Calculated properties

## Cu₂O₄Zn (No. 88)
r2SCAN shifted to the HSE06 gap results
real part of the refractive index at 589 nm with the electric field perpendicular to c: 4.50
refractive index for 589 nm light polarised parallel to the c-axis: 4.21

## I₂S₂Ti (No. 12)
r2SCAN+rVV10 shifted to the HSE06 gap results
index of refraction at 589 nm for light polarized 44° from the c-axis: 2.60
index of refraction along b at a wavelength of 589 nm: 2.75
index of refraction at 589 nm along a principal axis tilted 24° from a: 2.97

## CdO₆SnTl₂ (No. 146)
r2SCAN shifted to the HSE06 gap results
real part of the refractive index at 589 nm with the electric field perpendicular to c: 2.59
refractive index for 589 nm light polarised parallel to the c-axis: 2.52

## BrFGa (No. 2)
r2SCAN+rVV10 shifted to the HSE06 gap results
index of refraction at 589 nm along a principal axis tilted 27° from a: 1.77
index of refraction at 589 nm for light polarized 48° from the c-axis: 1.98
n (λ = 589 nm, E at 17° to b): 2.20

## BrLi₃Mg₂O₆ (No. 12)
r2SCAN shifted to the HSE06 gap results
refractive index for 589 nm light polarised parallel to the c-axis: 2.37
n(589 nm) for E ⊥ bc: 2.43
index of refraction along b at a wavelength of 589 nm: 2.44

## CrSe3 (P21/m)
r2SCAN+rVV10 shifted to the HSE06 gap results
index of refraction at 589 nm for light polarized 28° from the c-axis: 3.40
index of refraction along b at a wavelength of 589 nm: 3.74
index of refraction at 589 nm along a principal axis tilted 34° from a: 4.06

## Tl2(SH)Br (P21/m)
r2SCAN+rVV10 shifted to the HSE06 gap results
index of refraction at 589 nm along a principal axis tilted 8° from a: 2.59
RI at 589 nm (close to the ab-plane normal): 2.73
index of refraction along b at a wavelength of 589 nm: 2.88

## FeLi₆O₄ (No. 137)
r2SCAN+U shifted to the HSE06 gap results
real part of the refractive index at 589 nm with the electric field perpendicular to c: 1.76
refractive index for 589 nm light polarised parallel to the c-axis: 1.79